Calculated properties

We ran r²SCAN+rVV10 on Ba3(AsO4)2 (space group R-3m) and found that its formation energy is -2.59 eV atom⁻¹. Experimentally, Ba3(AsO4)2 (R-3m) has a formation enthalpy of -3421.7 kJ/mol (298.15 K).
When the (0001) surface of AlB2-type MgB2 (space group P6/mmm) is calculated with DFT (r2SCAN) (remark: on (0001), next to B and Mg), the activation barrier Ea for dissociative adsorption of H2(g) calculated with the r2SCAN functional is 0.424 eV, the E_ads(dissociated H2, adjacent fragments, r2SCAN) is -1.34 eV and the ETS for H2 dissociation in r2SCAN is 0.42 eV.
We ran a search for surface states (r²SCAN) on zinc-blende InP (space group F-43m) and found that its calculated extent of unoccupied surface states into the band gap is 0.00 eV, its calculated in-gap extent of occupied surface states above the bulk VBM is 0.00 eV and its calculated combined extension of occupied and unoccupied surface states into the gap is 0.00 eV.
We ran a fit to the RPA's screening (on r²SCAN's bands) on CaBiO3 (space group R3) and found that its inverse screening length is 1.35 Å⁻¹.
We ran DFT (r2SCAN) on perovskite SrSnO3 (space group Pnma) and found that its hydrogenic donor ionization energy ED is 26.1 meV, its effective Bohr radius of a hydrogenic donor is 17.1 Å and its static relative permittivity εr screening a point charge is 15.9.
We ran DFT (r2SCAN) on the (112) surface of Ta3W4 (space group I4/mmm) and found that its surface energy γ is 3.36 J/m2.
When Li6AuIn (space group R-3m) is calculated with r²SCAN+rVV10, the net magnetic moment μ is 0.00 μB per atom.
When HgC3N2H6Cl2 (space group Fddd) is calculated with r²SCAN+rVV10, the theoretical density is 3.64 g/cc, the energy above the convex hull of competing phases is 260 meV atom⁻¹ and the cohesive energy per atom is 3.83 eV atom⁻¹.
We ran DFT (r2SCAN) on Ba2ZnGe2O7 (101) (space group P-421m) and found that its NH3 adsorption energy (ΔE_ads) at a cationic metal or metalloid center is -1.09 eV.
When SrNiIn4 (space group Cmcm) is calculated with DFT (r2SCAN), the surface energy weighted by Wulff facet area fractions is 0.79 J/m2, the dominant facet family's share of the equilibrium crystal shape (ECS) area is 35 %, the flatness of the Wulff construction is 1.03, the degree of elongation of the equilibrium particle shape is 1, the equilibrium morphology sphericity is 0.95 and the formation energy of a 5 nm nanoparticle is -0.249 eV atom⁻¹.
We ran a fit to the RPA's screening (on r²SCAN's bands) on diopside (CaMgSi2O6) (space group C2/c) and found that its inverse screening length is 1.45 Å⁻¹.
We ran optB86b-vdW on MoTeSe (space group P-3m1) and found that its net magnetic moment μ is 0.00 μB per atom.
When NbGe38Sb7I8 (space group R3) is calculated with r²SCAN, without spin-orbit coupling, at 300 K, the electron density-of-states effective mass is 4.03 m_e and the valence-band DOS effective mass is 2.83 m_e.
We ran the study of doping limits (r²SCAN+rVV10, against HSE06's band edges) on kesterite AgCuZnSnS4 and found that its CBM energy minus n-type Fermi-level pinning energy is 0.36 eV and its p-type doping limit above the VBM is 0.41 eV.
When PbZr2O2 (space group I4/mmm) is calculated with DFT (PBEsol), the B0 is 133 GPa.
When Ca2Pd2Cd (space group Immm) is calculated with DFT (r2SCAN), the net magnetic moment μ is 0.00 μB per atom.
We ran r²SCAN+rVV10 on NbPdGe (112) (space group Pnma) and found that its work function is 4.76 eV.
When interstitial Na in bixbyite In2O3 is calculated with the study of a defect (r²SCAN, against HSE06's band edges), the defect formation energy (DFE) with EF at the center of the band gap, under defect-favoring growth conditions is 0.35 eV and the midgap interstitial formation energy E_form relative to the elemental phase is -1.01 eV.
When YSn2 (111) (space group Cmcm) is calculated with DFT (PBEsol), the work function is 3.96 eV.
We ran r²SCAN+rVV10 on Na2HgSnTe4 (space group I-4) and found that its atomic volume is 37.3 Å³/atom.
We ran DFT (r2SCAN) on Hf7Pd16AgSn8 (space group Fm-3m) and found that its formation energy is -0.68 eV atom⁻¹.
When Ca7Mg4PdO12 (10-11) (space group P3m1) is calculated with DFT (r2SCAN), the surface energy γ is 0.74 J/m2.
When Mo4FeB3 (101) (space group I4/mcm) is calculated with DFT (r2SCAN), the surface energy γ is 3.37 J/m2.
We ran DFT (r2SCAN) on CsBiSiS4 (10-2) (space group P21/c) (remark: perhaps lowered by a distortion) and found that its surface energy γ is 0.17 J/m2.